[DFT-PBEsol] tetragonal lithium copper aluminum selenide (LiCuAl2Se4) (space group I-42m, tetragonal), neutral Cu monovacancy (V_Cu), 32-atom supercell, elemental reference states (remark: doubtful): energy of formation = 0.8 eV
[DFT-PBEsol] tetragonal intermetallic SrRh2Sn2 (space group P4/nmm, tetragonal), neutral Sr monovacancy (V_Sr), 30-atom supercell, elemental reference states: energy of formation = 3.5 eV
[DFT-HSE06] trigonal In2Al4P5Sb (space group P3m1, trigonal), neutral interstitial Al (Al_i), 36-atom supercell, elemental reference states (remark: doubtful: it includes the strain energy of another functional's geometry): energy of formation = 3.2 eV
[DFT-r2SCAN] orthorhombic Sc3SiS2 (space group Immm, orthorhombic), neutral interstitial H atom (H_i), 30-atom supercell, elemental reference states: energy of formation = 0.5 eV
[DFT (LDA)] CdZnSn2As4 (space group I-4), neutral Zn vacancy, 40-atom cell, from the pure elements (remark: doubtful: it includes the strain energy of another functional's geometry): energy of formation = 2.2 eV
[DFT-PBEsol] Hg7Se3Te4 (space group Cm), neutral Hg vacancy (site 1 of 7), 42-atom cell, from the pure elements: energy of formation = 1.6 eV
[DFT-HSE06] monoclinic Mg3Ga2GeO8 (space group Cm, monoclinic), neutral Ga monovacancy (V_Ga) (site 1 of 2), 28-atom supercell, elemental reference states (remark: doubtful: it includes the strain energy of another functional's geometry): energy of formation = 9.8 eV
[PET-OMat-S (machine-learned potential)] rhombohedral vanadium telluride (V2Te3) (space group R-3c, rhombohedral), neutral antisite Te on the vanadium sublattice (Te_V), supercell size: 30 atoms, chemical potential limit: Te-rich: energy of formation = 1.2 eV
[DFT-PBEsol] monoclinic lanthanum scandium zirconium arsenide (La2ScZrAs4) (space group P2/m, monoclinic), neutral Zr monovacancy (V_Zr), 32-atom supercell, elemental reference states: energy of formation = 5.0 eV
[r²SCAN+D4] monoclinic Ga4Al3N3P4 (space group Cm, monoclinic), neutral Al monovacancy (V_Al) (next to 1 N), 42-atom supercell, elemental reference states (remark: doubtful: it includes the strain energy of another functional's geometry): energy of formation = 4.1 eV
[optPBE-vdW] tetragonal intermetallic TaW8 (space group I4/mmm, tetragonal), neutral antisite Ta on the W sublattice (Ta_W) (next to 8 W), supercell size: 27 atoms, chemical potential limit: Ta-rich (remark: doubtful: it includes the strain energy of another functional's geometry): energy of formation = -0.3 eV
[optB88-vdW] tetragonal intermetallic TaNb5Ir2 (space group P-4m2, tetragonal), neutral antisite Ir on the Ta sublattice (Ir_Ta), 32-atom supercell, elemental reference states (remark: doubtful: it includes the strain energy of another functional's geometry): energy of formation = 0.0 eV
[DFT-HSE06] cubic vanadium chromium germanide (V6CrGe) (space group Pm-3, cubic), neutral interstitial H atom (H_i), 32-atom supercell, elemental reference states (remark: doubtful: it includes the strain energy of another functional's geometry): energy of formation = -0.4 eV
[N12] orthorhombic intermetallic Ta5WMo6 (space group Immm, orthorhombic), neutral interstitial N atom (N_i), 24-atom supercell, elemental reference states (remark: doubtful: it includes the strain energy of another functional's geometry): energy of formation = -0.6 eV
[DFT-HSE06] KTaS5 (space group P21/c), neutral K vacancy (9-fold site), 56-atom cell, from the pure elements (remark: doubtful: it includes the strain energy of another functional's geometry): energy of formation = 3.9 eV
[rMS-RPBEl] InGa5AlAs7 (space group R3m), neutral F interstitial, 42-atom cell, from the pure elements (remark: doubtful: it includes the strain energy of another functional's geometry): energy of formation = -2.1 eV
[DFT-r2SCAN] monoclinic intermetallic AgCu8In3 (space group Cm, monoclinic), neutral In monovacancy (V_In) (next to 1 Ag, 12 Cu and 3 In), 36-atom supercell, elemental reference states: energy of formation = 1.1 eV
[r²SCAN+SOC] tetragonal barium titanium sulfide (Ba3Ti2S7) (space group I4/mmm, tetragonal), neutral Ba monovacancy (V_Ba) (12-fold site), 24-atom supercell, elemental reference states (remark: doubtful: it includes the strain energy of another functional's geometry): energy of formation = 7.6 eV
[vdW-DF2] tetragonal intermetallic HfNiAl5 (space group P4/mmm, tetragonal), neutral interstitial Ni (Ni_i), 28-atom supercell, elemental reference states (remark: doubtful: it includes the strain energy of another functional's geometry): energy of formation = -0.1 eV
[MS1] hexagonal barium palladium silicide (BaPd6Si4) (space group P-6m2, hexagonal), neutral antisite Si on the Pd sublattice (Si_Pd) (11-fold site), 33-atom supercell, elemental reference states (remark: doubtful: it includes the strain energy of another functional's geometry): energy of formation = 2.5 eV
[HSE06+D3(BJ)] trigonal Pt3TeS3Se2 (space group P3m1, trigonal), neutral Te monovacancy (V_Te), 36-atom supercell, elemental reference states (remark: doubtful: it includes the strain energy of another functional's geometry): energy of formation = 2.4 eV
[r²SCAN+rVV10] CaCuAl (space group I4/mmm), neutral Ca vacancy, 30-atom cell, from the pure elements: energy of formation = 2.8 eV
[DFT-r2SCAN] monoclinic yttrium scandium aluminum nitride (YSc5AlN7) (space group Cm, monoclinic), neutral Sc monovacancy (V_Sc) (site 3 of 5), 42-atom supercell, elemental reference states: energy of formation = 9.9 eV
[DFT-PBEsol] tetragonal lanthanum palladium gold arsenide (La2Pd3AuAs4) (space group P-4m2, tetragonal), neutral antisite Au on the Pd sublattice (Au_Pd) (4-fold site), 30-atom supercell, elemental reference states: energy of formation = 0.8 eV